DFT results

optB88-vdW run on CdMn2NAs (Cmcm) finished: electronic DOS in a window of about ±0.2 eV centered on the Fermi energy = 0.520 states/eV per atom, maximum site-projected spin moment = 1.837 Bohr magnetons
PBEsol run on IrCoTi₂Zr₂Si₄ (C222) finished: electronic DOS in a window of about ±0.2 eV centered on the Fermi energy = 0.761 states/eV per atom, spin polarization around the Fermi energy = 2.53 %, shear modulus (VRH average) = 61.75 GPa, modulus of elasticity (Hill average) = 165.2 GPa, maximum site-projected spin moment = 0.620 Bohr magnetons, Poisson's ratio (Hill) = 0.337